Simulation summary

| Formula | Space group | experiment | Method | Result |
|---|---|---|---|---|
| Nd3Cu2Hf(PO4)(SO4)3(TeO3)4 | P1 | - | HSE | crystal density 5.14 g/cm^3; decomposition energy (negative if stable) 29 meV atom⁻¹ |
| Cd1 O2 Rb2 | Pbcn | - | r²SCAN | crystal density 4.94 g/cm^3; decomposition energy (negative if stable) -23 meV atom⁻¹; crystal binding energy relative to isolated atoms 2.90 eV/atom |
| manganese monotelluride (MnTe) | P4/nmm | MnTe (P63/mmc): cohesive energy = 585 kJ/mol (heats of formation); MnTe (hexagonal, P63/mmc): density = 6 g/cm³ (298 K) | r2SCAN+rVV10 | crystal density 5.27 g/cm^3; crystal binding energy relative to isolated atoms 3.55 eV/atom |
| K5AgPb3I12 | Pm | - | HSEsol | crystal density 4.01 g/cm^3; decomposition energy (negative if stable) 22 meV atom⁻¹ |
| Bi1 Cu24 Dy4 Na3 O32 | Im-3 | - | r2SCAN+U | crystal density 7.11 g/cm^3; decomposition energy (negative if stable) 43 meV atom⁻¹; total density of states (TDOS) at EF 0.14 per eV per atom |
| AcSBr | P21/c | - | r2SCAN+rVV10 | crystal density 5.83 g/cm^3; decomposition energy (negative if stable) 4 meV atom⁻¹; crystal binding energy relative to isolated atoms 5.29 eV/atom |
| Ca3 O4 V1 | I4/mmm | - | r2SCAN+U | crystal density 3.83 g/cm^3; decomposition energy (negative if stable) 52 meV atom⁻¹ |
| Ni2Cu5Sn4Sb4 | P-3m1 | - | r²SCAN | crystal density 8.06 g/cm^3; decomposition energy (negative if stable) 33 meV atom⁻¹; crystal binding energy relative to isolated atoms 3.51 eV/atom; total density of states (TDOS) at EF 0.37 per eV per atom |